Calculated properties

Task: estimate the r2SCAN result for an O atom (bonded to 2 Ga and 1 Zn; 2.85 Å from the defect) at an O vacancy (charge 0; the missing O was bonded to 2 Ga and 1 Zn; nearest metals Ga at 1.4 Å, Ga at 1.5 Å, Zn at 2.1 Å, Zn at 3.1 Å and Ga at 3.1 Å) in amorphous Ga-Zn-O with Ga:Zn = 2:1 (remark: not checked against measurements; a learned potential made the glass; with the core hole its sign may differ).
Answer: O 1s BE shift (initial state only) vs. mean O BE of the defect-free film -0.28 eV and defect-induced initial-state shift in the O 1s binding energy of the same atom -0.18 eV

Q: What does r2SCAN give for an O atom (bonded to 3 In and 1 Zn; 2.90 Å from the defect) at interstitial H (charge -1; as a hydroxyl; nearest metals Zn at 2.3 Å, Zn at 2.6 Å, In at 2.7 Å, In at 2.9 Å and In at 2.9 Å) in amorphous In-Ga-Zn oxide (In:Ga:Zn = 5:1:6) (remark: not checked against measurements; a learned potential made the glass; it may ionize in a larger cell; metals trap two of the electrons, and in HSE06 such forms are almost never as stable as charge +1; includes a lasting rearrangement of the glass; without the cell's charged background, about 0.2 eV higher per unit of positive charge; with the core hole its sign may differ)?
A: The O 1s BE shift (initial state only) vs. mean O BE of the defect-free film is 0.16 eV and the defect-induced initial-state shift in the O 1s binding energy of the same atom is -0.08 eV.

Q: What does r2SCAN give for an O atom (bonded to 2 Ga; 3.56 Å from the defect) at an O vacancy (charge 0; the missing O was bonded to 2 In and 1 Ga; nearest metals Ga at 1.5 Å, In at 1.8 Å, In at 2.3 Å, Ga at 3.4 Å and Ga at 3.4 Å) in amorphous In-Ga oxide (In:Ga = 1:2) (remark: not checked against measurements; a learned potential made the glass; with the core hole its sign may differ)?
A: The O 1s BE shift (initial state only) vs. mean O BE of the defect-free film is -0.92 eV and the defect-induced initial-state shift in the O 1s binding energy of the same atom is 0.05 eV.

Task: estimate the r2SCAN result for an O atom (bonded to 1 In and 3 Zn; 3.10 Å from the defect) at an O vacancy (charge +2; the missing O was bonded to 2 In and 2 Zn; nearest metals Zn at 2.3 Å, In at 2.3 Å, In at 2.4 Å, Zn at 2.9 Å and Zn at 3.2 Å) in amorphous InGaZnO_x (In/Ga/Zn molar ratio 1/1/2) (remark: not checked against measurements; a learned potential made the glass; includes a lasting rearrangement of the glass; without the cell's charged background, about 0.2 eV higher per unit of positive charge; with the core hole its sign may differ).
Answer: O 1s BE shift (initial state only) vs. mean O BE of the defect-free film 0.10 eV and defect-induced initial-state shift in the O 1s binding energy of the same atom 0.24 eV

Q: What does r2SCAN give for an O atom (bonded to 2 In and 1 Zn; to 2 In and 2 Zn without the defect; 2.92 Å from the defect) at an O vacancy (charge 0; the missing O was bonded to 1 In, 1 Ga and 1 Zn; nearest metals Ga at 1.4 Å, Zn at 1.6 Å, In at 2.1 Å, Zn at 3.3 Å and Zn at 3.4 Å) in amorphous InGaZnO_x (In/Ga/Zn molar ratio 5/1/3) (remark: not checked against measurements; a learned potential made the glass; with the core hole its sign may differ)?
A: The O 1s BE shift (initial state only) vs. mean O BE of the defect-free film is -0.07 eV and the defect-induced initial-state shift in the O 1s binding energy of the same atom is 0.06 eV.

Q: What does r2SCAN give for an O atom (bonded to 3 Ga and 1 Zn; 3.76 Å from the defect) at interstitial H (charge -1; as a hydroxyl; nearest metals Zn at 2.2 Å, Ga at 2.2 Å, In at 2.7 Å, Zn at 2.8 Å and Ga at 3.1 Å) in amorphous In-Ga-Zn oxide (In:Ga:Zn = 1:2:1) (remark: not checked against measurements; a learned potential made the glass; metals trap two of the electrons, and in HSE06 such forms are almost never as stable as charge +1; without the cell's charged background, about 0.2 eV higher per unit of positive charge; with the core hole its sign may differ)?
A: The O 1s BE shift (initial state only) vs. mean O BE of the defect-free film is 0.62 eV and the defect-induced initial-state shift in the O 1s binding energy of the same atom is 0.04 eV.

Q: What does r2SCAN give for an O atom (bonded to 1 In and 3 Ga; 3.20 Å from the defect) at an O vacancy (charge +2; the missing O was bonded to 3 Ga; nearest metals Ga at 1.6 Å, Ga at 2.3 Å, Ga at 3.0 Å, Ga at 3.2 Å and Ga at 3.3 Å) in amorphous InGaZnO_x (In/Ga/Zn molar ratio 1/4/1) (remark: not checked against measurements; a learned potential made the glass; includes a lasting rearrangement of the glass; without the cell's charged background, about 0.2 eV higher per unit of positive charge; with the core hole its sign may differ)?
A: The O 1s BE shift (initial state only) vs. mean O BE of the defect-free film is 0.25 eV and the defect-induced initial-state shift in the O 1s binding energy of the same atom is 0.02 eV.

Q: What does r2SCAN give for an O atom (of a hydroxyl; neighbours Ga at 1.87 Å (which has 4 O), Ga at 1.99 Å (5 O); H at 0.969 Å; 0.97 Å from the defect) at interstitial H (charge +1; as a hydroxyl; nearest metals Ga at 2.4 Å, Ga at 2.5 Å, Ga at 2.6 Å, Ga at 3.0 Å and Ga at 3.4 Å) in amorphous In-Ga-O with In:Ga = 1:5 (remark: not checked against measurements; a learned potential made the glass; without the cell's charged background, about 0.2 eV higher per unit of positive charge; with the core hole its sign may differ)?
A: The O 1s BE shift (initial state only) vs. mean O BE of the defect-free film is 1.08 eV and the defect-induced initial-state shift in the O 1s binding energy of the same atom is 1.21 eV.

Task: estimate the r2SCAN result for an O atom (bonded to 4 In; to 3 In without the defect; 3.33 Å from the defect) at an O vacancy (charge 0; the missing O was bonded to 2 In and 1 Zn; nearest metals Zn at 1.7 Å, In at 2.1 Å, In at 2.5 Å, Zn at 2.7 Å and In at 3.0 Å) in amorphous In-Zn-O with In:Zn = 5:1 (remark: not checked against measurements; a learned potential made the glass; it may ionize in a larger cell; with the core hole its sign may differ).
Answer: O 1s BE shift (initial state only) vs. mean O BE of the defect-free film -0.13 eV and defect-induced initial-state shift in the O 1s binding energy of the same atom 0.38 eV

Q: What does r2SCAN give for an O atom (bonded to 4 Zn; 3.10 Å from the defect) at interstitial H (charge +1; as a hydroxyl; nearest metals Zn at 2.4 Å, Ga at 2.5 Å, Zn at 2.6 Å, Ga at 2.6 Å and Zn at 2.8 Å) in amorphous Ga-Zn-O with Ga:Zn = 1:5 (remark: not checked against measurements; a learned potential made the glass; without the cell's charged background, about 0.2 eV higher per unit of positive charge; with the core hole its sign may differ)?
A: The O 1s BE shift (initial state only) vs. mean O BE of the defect-free film is 0.35 eV and the defect-induced initial-state shift in the O 1s binding energy of the same atom is 0.12 eV.

Task: estimate the r2SCAN result for an O atom (bonded to 1 Ga and 2 Zn; 3.84 Å from the defect) at an O vacancy (charge +2; the missing O was bonded to 2 Ga and 1 Zn; nearest metals Ga at 1.7 Å, Ga at 2.3 Å, Zn at 2.5 Å, Ga at 3.4 Å and Zn at 3.7 Å) in amorphous InGaZnO_x (In/Ga/Zn molar ratio 2/3/1) (remark: not checked against measurements; a learned potential made the glass; includes a lasting rearrangement of the glass; without the cell's charged background, about 0.2 eV higher per unit of positive charge; with the core hole its sign may differ).
Answer: O 1s BE shift (initial state only) vs. mean O BE of the defect-free film -0.59 eV and defect-induced initial-state shift in the O 1s binding energy of the same atom -0.11 eV

Q: What does r2SCAN give for an O atom (bonded to 3 Ga; 2.29 Å from the defect) at an O vacancy (charge +2; the missing O was bonded to 3 Ga; nearest metals Ga at 2.4 Å, Ga at 2.5 Å, Ga at 2.7 Å, Ga at 3.1 Å and Ga at 3.7 Å) in glassy Ga₂O₃ (remark: not checked against measurements; a learned potential made the glass; includes a lasting rearrangement of the glass; without the cell's charged background, about 0.2 eV higher per unit of positive charge; with the core hole its sign may differ)?
A: The O 1s BE shift (initial state only) vs. mean O BE of the defect-free film is 0.82 eV and the defect-induced initial-state shift in the O 1s binding energy of the same atom is 0.69 eV.

Task: estimate the r2SCAN result for an O atom (bonded to 2 In and 1 Ga; 3.23 Å from the defect) at interstitial H (charge -1; as H on metal; nearest metals In at 1.9 Å, In at 2.2 Å, Ga at 2.8 Å, Zn at 2.9 Å and In at 2.9 Å) in amorphous In-Ga-Zn oxide (In:Ga:Zn = 3:1:1) (remark: not checked against measurements; a learned potential made the glass; usually not the lowest form at this charge; without the cell's charged background, about 0.2 eV higher per unit of positive charge; with the core hole its sign may differ).
Answer: O 1s BE shift (initial state only) vs. mean O BE of the defect-free film -0.30 eV and defect-induced initial-state shift in the O 1s binding energy of the same atom -0.01 eV

Task: estimate the r2SCAN result for an O atom (of a hydroxyl; neighbours Ga at 2.02 Å (which has 5 O), In at 2.14 Å (4 O), In at 2.48 Å (6 O); H at 0.977 Å; 0.98 Å from the defect) at interstitial H (charge -1; as a hydroxyl; nearest metals Ga at 2.5 Å, In at 2.5 Å, In at 2.9 Å, In at 2.9 Å and Ga at 2.9 Å) in amorphous In-Ga-O with In:Ga = 2:1 (remark: not checked against measurements; a learned potential made the glass; metals trap two of the electrons, and in HSE06 such forms are almost never as stable as charge +1; includes a lasting rearrangement of the glass; without the cell's charged background, about 0.2 eV higher per unit of positive charge; with the core hole its sign may differ).
Answer: O 1s BE shift (initial state only) vs. mean O BE of the defect-free film 0.92 eV and defect-induced initial-state shift in the O 1s binding energy of the same atom 0.58 eV

Q: What does r2SCAN give for an O atom (bonded to 2 In, 1 Ga and 1 Zn; to 1 In, 1 Ga and 1 Zn without the defect; 3.89 Å from the defect) at interstitial H (charge -1; as a hydroxyl; nearest metals Zn at 2.4 Å, Zn at 2.5 Å, Ga at 2.5 Å, In at 2.8 Å and Ga at 3.0 Å) in amorphous InGaZnO_x (In/Ga/Zn molar ratio 2/1/3) (remark: not checked against measurements; a learned potential made the glass; metals trap two of the electrons, and in HSE06 such forms are almost never as stable as charge +1; includes a lasting rearrangement of the glass; without the cell's charged background, about 0.2 eV higher per unit of positive charge; with the core hole its sign may differ)?
A: The O 1s BE shift (initial state only) vs. mean O BE of the defect-free film is 0.27 eV and the defect-induced initial-state shift in the O 1s binding energy of the same atom is 0.20 eV.

Task: estimate the r2SCAN result for an O atom (bonded to 1 In, 1 Ga and 2 Zn; 2.74 Å from the defect) at interstitial H (charge -1; as H on metal; nearest metals Ga at 1.8 Å, In at 1.9 Å, Ga at 3.1 Å, Ga at 3.3 Å and Ga at 3.3 Å) in amorphous InGaZnO_x (In/Ga/Zn molar ratio 1/3/2) (remark: not checked against measurements; a learned potential made the glass; usually not the lowest form at this charge; includes a lasting rearrangement of the glass; without the cell's charged background, about 0.2 eV higher per unit of positive charge; with the core hole its sign may differ).
Answer: O 1s BE shift (initial state only) vs. mean O BE of the defect-free film 0.33 eV and defect-induced initial-state shift in the O 1s binding energy of the same atom -0.16 eV